Calculated properties

Ge(SeO3)2 [P2_1/c, No. 14] by DFT-r2SCAN (remark: without LO-TO splitting) => maximum zone-center phonon frequency (no LO-TO splitting) 856 1/cm
Ba6Ru2ON6 [R-3, No. 148] by PBEsol+U (remark: without LO-TO splitting) => maximum zone-center phonon frequency (no LO-TO splitting) 752 1/cm
Na2HgO2 [I4/mmm, No. 139] by DFT-r2SCAN (remark: without LO-TO splitting) => maximum zone-center phonon frequency (no LO-TO splitting) 632 1/cm
Cs2HgO2 [I4/mmm] by r²SCAN+rVV10 (remark: without LO-TO splitting) => maximum zone-center phonon frequency (no LO-TO splitting) 617 1/cm
Ho3Ag4Sn4 [Immm, No. 71] by DFT-r2SCAN (remark: has imaginary modes; without LO-TO splitting) => maximum zone-center phonon frequency (no LO-TO splitting) 188 1/cm
Cd2TeSe [P3m1, No. 156] by r²SCAN+rVV10 (remark: without LO-TO splitting) => maximum zone-center phonon frequency (no LO-TO splitting) 177 1/cm
CuF3 [Im-3, No. 204] by DFT-r2SCAN (remark: without LO-TO splitting) => maximum zone-center phonon frequency (no LO-TO splitting) 548 1/cm
BaTaNbS6 [P3, No. 143] by r²SCAN+rVV10 (remark: without LO-TO splitting) => maximum zone-center phonon frequency (no LO-TO splitting) 406 1/cm
high-pressure monoclinic NbS3 by r²SCAN+rVV10 (remark: without LO-TO splitting) => maximum zone-center phonon frequency (no LO-TO splitting) 519 1/cm
Y6PdBr10 [P-1] by r²SCAN+rVV10 (remark: without LO-TO splitting) => maximum zone-center phonon frequency (no LO-TO splitting) 222 1/cm
Nd2Co(SO4)2(TeO3)2 [P-1, No. 2] by r²SCAN+U (remark: without LO-TO splitting) => maximum zone-center phonon frequency (no LO-TO splitting) 1167 1/cm
BaCdP2O7 [P-1, No. 2] by DFT-r2SCAN (remark: without LO-TO splitting) => maximum zone-center phonon frequency (no LO-TO splitting) 1160 1/cm
GdOs2CP [Cmcm, No. 63] by DFT-r2SCAN (remark: without LO-TO splitting) => maximum zone-center phonon frequency (no LO-TO splitting) 966 1/cm
CsKNaSb [P-3m1, No. 164] by r²SCAN+rVV10 (remark: without LO-TO splitting) => maximum zone-center phonon frequency (no LO-TO splitting) 148 1/cm
Sr3MgGe2 [Ibam, No. 72] by DFT-r2SCAN (remark: without LO-TO splitting) => maximum zone-center phonon frequency (no LO-TO splitting) 234 1/cm
AgGaCr2O8 [P-3, No. 147] by DFT-r2SCAN (remark: has imaginary modes; without LO-TO splitting) => maximum zone-center phonon frequency (no LO-TO splitting) 1030 1/cm